First-principles data

hexagonal SrHg2 [P6/mmm], crystal structure from r2SCAN
functional: r²SCAN + Boltzmann transport with a constant mean free path
remark: this method missed its lab check; the lattice has imaginary phonons at 295 K in one or more functionals
Hall carrier density at 295 K from the absolute value of the average Hall coefficient: 2.81 ×10²² cm⁻³
Hall mobility μH at 295 K per nanometer of mean free path: 1.32 cm²/(V s)

hexagonal Ca5Pb3 [P63/mcm], crystal structure from r2SCAN
functional: r²SCAN + Boltzmann transport with a constant mean free path
remark: this method missed its lab check; so anisotropic that a polycrystal's value can lie far from the mean
Hall carrier density at 295 K from the absolute value of the average Hall coefficient: 0.515 ×10²² cm⁻³
Hall mobility μH at 295 K per nanometer of mean free path: 3.46 cm²/(V s)

Ti2SnC MAX phase [P63/mmc], r2SCAN structure
functional: LAK + Boltzmann transport with a constant mean free path
remark: the same calculation in r2SCAN missed its lab check; so anisotropic that a polycrystal's value can lie far from the mean
Hall carrier density at 295 K from the absolute value of the average Hall coefficient: 4.59 ×10²² cm⁻³
Hall mobility μH at 295 K per nanometer of mean free path: 1.05 cm²/(V s)

PdBi [Cmc21], r2SCAN structure, axes b < a < c
functional: LAK + Boltzmann transport with a constant mean free path
remark: the same calculation in r2SCAN missed its lab check
Hall carrier density at 295 K from the absolute value of the average Hall coefficient: 5.37 ×10²² cm⁻³
Hall mobility μH at 295 K per nanometer of mean free path: 0.787 cm²/(V s)

cubic LiPdAl2 [Fm-3m], crystal structure from r2SCAN
functional: r²SCAN + Boltzmann transport with a constant mean free path
remark: this method missed its lab check
Hall carrier density at 295 K from the absolute value of the average Hall coefficient: 2.70 ×10²² cm⁻³
Hall mobility μH at 295 K per nanometer of mean free path: 2.14 cm²/(V s)

RhSe2 [Pnma], r2SCAN structure, axes b < c < a
functional: r²SCAN + Boltzmann transport with a constant mean free path
remark: this method missed its lab check; it has a gap, or nearly one, in some functional, so may be no metal; the bands' parts of the mean Hall coefficient nearly cancel, so unequal scattering could change even its sign
Hall carrier density at 295 K from the absolute value of the average Hall coefficient: 0.217 ×10²² cm⁻³
Hall mobility μH at 295 K per nanometer of mean free path: 2.05 cm²/(V s)

monoclinic BaPd2Bi2 [P21/m], crystal structure from r2SCAN, cell edges b, a, c in order of increasing length
functional: r²SCAN + Boltzmann transport with a constant mean free path
remark: this method missed its lab check; without dispersion, so weakly bound layers or chains may lie too far apart; the bands' parts of the mean Hall coefficient nearly cancel, so unequal scattering could change even its sign; so anisotropic that a polycrystal's value can lie far from the mean
Hall carrier density at 295 K from the absolute value of the average Hall coefficient: 8.14 ×10²² cm⁻³
Hall mobility μH at 295 K per nanometer of mean free path: 0.410 cm²/(V s)

Chevrel phase LuMo6S8, crystal structure from r2SCAN
functional: r²SCAN + SOC + Boltzmann transport with a constant mean free path
remark: the same calculation in r2SCAN missed its lab check; so anisotropic that a polycrystal's value can lie far from the mean
Hall carrier density at 295 K from the absolute value of the average Hall coefficient: 0.388 ×10²² cm⁻³
Hall mobility μH at 295 K per nanometer of mean free path: 3.36 cm²/(V s)